DFT results

compound  case  method  remark  result
(101) surface of α-cristobalite SiO2 with a single-silanol density of 4.9 nm⁻²  etch step (*O)3HfF + HF(g) + H2O(g) → (*O)2HfF2···*OH + H2O(g) (HF adding across the Hf-O back bond, with H2O as the proton's relay; Hf in place of the reacting Si atom), lateral cell size: 1.63 nm²  HSE06-D3(BJ)//r²SCAN+rVV10  r2SCAN+rVV10 missed its lab check on barriers; a better way to the gas may need less; no saddle was found  overall activation barrier including desorption (largest uphill energy difference from any state to a later one) 0.82 eV
inward transport of atomic hydrogen at the silicon-terminated (111) facet of TiSi2 in the C54 structure  axes a < b < c, 1.5 H atoms/nm², from its most stable site up to 2.15 Å deep to that 2.15 to 4.3 Å deep  r²SCAN+rVV10 on rescaled rev-vdW-DF2 geometries  not checked against measurements; the clean surface is partly reconstructed  overall classical barrier height (ZPE excluded) 0.54 eV
H-covered Si(111)  reaction SiH3(g) + H* → SiH4(g) (abstraction by a radical) at a surface Si atom, 1.15 nm² cell  rev-vdW-DF2//r²SCAN+rVV10  r2SCAN+rVV10 missed its lab check on barriers; no saddle was found  largest energy rise from any state to any later state along the reaction coordinate, including product desorption 0.17 eV